copper (Fm-3m), W_Cu-O_i pair, 108-atom host supercell | r²SCAN (remark: not checked against measurements; only an order of magnitude, with no vibrational entropy) | log10 of the equilibrium pairing constant (the pairs' concentration over the product of the lone atoms', all per host atom, in dilute solution at 100 °C): 9.7 | log10 of the equilibrium pairing constant (the pairs' concentration over the product of the lone atoms', all per host atom, in dilute solution at 400 °C): 5.7